Within r2SCAN-D4//ωB97X-D3(BJ), the gas-phase dissociative ionization e⁻ + GaMePh → GaMe + Ph⁺ + 2 e⁻ (remark: not checked against measurements) is found to have a thermochemical threshold at 0 K of 10.09 eV.
A freestanding (110) thin film (t = 3.04 nm) of nickel monoaluminide [Pm-3m, cubic] (15-atomic-layer slab, ordered N adsorption on the top side at a coverage of 8.6 × 10¹⁴ atoms/cm², conduction along [1-10] at 300 K) was studied in RPBE on rescaled r2SCAN geometries (remark: not checked against measurements), where its width-normalised Sharvin conductance GSh/W equals 23.5 G₀/nm, its conductance per unit cross-section in the ballistic limit equals 0.590 ×10¹⁵ S/m², its ballistic conductance per area normalized to the bulk value equals 0.592, its fraction of bulk conductivity at the same constant scattering time equals 0.421 and its G_bal/G_bal,clean along the same crystal direction equals 0.667.
an extra B atom in amorphous WN (relaxed from the largest voids, mean over sites) was studied in r²SCAN (remark: a learned potential made the glass), where its net atomic charge of B at its resting site from Bader analysis equals 1.89 e, its Bader volume of B at its equilibrium site equals 3.0 Å3, its magnetic moment of B at rest (not at a saddle point) equals 0.0 Bohr magnetons and its separation of the boron atom from its closest neighbor in the relaxed state equals 1.45 angstrom.
Si(nPr)Cl3 adsorbed on Mo(110), with half a layer of O in threefold hollows (2×1) (undissociated, 0.89 molecules/nm²) was studied in r2SCAN+rVV10 (remark: at best metastable, as a reacted form is lower in r2SCAN+rVV10), where its surface deformation energy equals 0.02 eV, its adsorbate contribution to the deformation energy equals 0.04 eV, its adsorbate-slab interaction energy, excluding deformation energies equals -0.88 eV and its non-local van der Waals contribution to the adsorption energy equals -0.60 eV.
An interstitial P atom in zinc-blende aluminum arsenide was studied in r2SCAN with HSE06 band edges (remark: a lower state may be missing; a further charge may be stable), where its q_min (lowest stable charge state) equals -1 e.
polar orthorhombic (Pca21) ZrO2 ((001) film at -1% biaxial strain, uniform polarization reversal with the polar and spacer layers swapping roles) was studied in r2SCAN+rVV10, where its V‡ per cation site equals 33.51 Å3 and its calculated bandgap (at the transition state) equals 4.74 eV.
An O atom (bonded to 3 Al at 1.74 to 1.79 Å; 2.3 Å from the defect's centre; 5.2 Å into the amorphous Al2O3 from the interface) at an O vacancy (charge 0; 4.2 Å into the amorphous Al2O3 from the interface) in a stack of a-Al2O3/a-In3GaZn2O8 stack was studied in PBEsol ΔSCF on HSE06 geometries (remark: atoms' shifts narrowly missed their lab check; one small model of the interface), where its O 1s core-level shift (CLS) referenced to the same atom in the defect-free cell equals -0.12 eV, its O 1s chemical shift due to initial-state effects, relative to the same atom in the defect-free system equals 0.23 eV and its ΔEB^final(O 1s), screening term only, vs. the same atom without the defect equals -0.35 eV.
A substitutional Ta impurity at the Si site in α-silicon nitride (6c site, 4-fold coordinated by nitrogen, average site–N distance 1.74 Å) was studied in DD-RSH-CAM (remark: this method missed its lab check on levels), where its 300 K emission peak width (FWHM) for capture of a VBM hole by the 0 charge state equals 0.67 eV.
the surface reaction SiHCl2_ads → SiHCl_ads + Cl_ads on single-crystal Cu(111) was studied in RPBE//rev-vdW-DF2 (remark: not checked against measurements), where its reaction energy for separately adsorbed reactants and products equals 0.17 eV.
gaseous GaH2(NHtBu) (name: (tert-butylamido)dihydridogallium) was studied in r2SCAN-D4//ωB97X-D3(BJ) (remark: not checked against measurements), where its ionization energy (adiabatic) equals 7.93 eV.
Within ωB97X-D3(BJ), gaseous SiF(NH2)2⁺ (singlet, cation of: diamidofluorosilicon) is found to have an energy of zero-point vibrations of 1.556 eV, a lowest harmonic wavenumber ν̃_min of 258 cm-1 and a highest harmonic vibrational frequency of 3665 cm-1.
Within harmonic transition-state theory on RPBE//rev-vdW-DF2, the reaction CH3CCH3* → CH3CCH2* + H* on Si-terminated NiSi2(111) is found to have a log10 of the forward rate constant in s⁻¹ at 200 °C of 11.1, a log10 of the forward rate constant in s⁻¹ at 300 °C of 11.6, a log10 of the forward rate constant in s⁻¹ at 400 °C of 11.9 and a log10 kb (s⁻¹ per site, unit coverages) at 300 °C of 6.3.
Within harmonic transition-state theory on RPBE//rev-vdW-DF2, the reaction Ti(N(CH3)2)2(NH3)Cl2* → Ti(N(CH3)2)2Cl2* + NH3* on N/Ti-terminated TiN(100) is found to have a log10 of the forward rate constant in s⁻¹ at 200 °C of 3.3, a log10 of the forward rate constant in s⁻¹ at 300 °C of 5.1, a log10 of the forward rate constant in s⁻¹ at 400 °C of 6.4 and a log10 kb (s⁻¹ per site, unit coverages) at 300 °C of 5.9.
Within PBEsol ΔSCF on r2SCAN+rVV10 geometries, an S atom (in CH3O2S; bonded to 2 O and C, and to Co of the surface) of reacted MeSO3H (split into CH3O2S (on Co) and OH (on Co)) on adsorbate-free Co(0001) (adsorbed at a surface density of 1.19 × 10¹⁴ per cm²) (remark: its lab check passed, but had no case like this; other products may be lower) is found to have a BE(S 2p3/2) relative to the Fermi edge with single-line experimental calibration of 165.98 eV.
the reaction SiF2* → SiF* + F* on Ni-terminated δ-Ni2Si(100) (axes b < a < c) was studied in rev-vdW-DF2 (remark: not checked against measurements), where its reaction energy for separately adsorbed reactants and products equals 0.54 eV.
V3CP [Cmcm, orthorhombic] (r²SCAN geometry, a < c < b setting) was studied in HSE, where its average Fermi velocity equals 4.13 ×10⁵ m/s.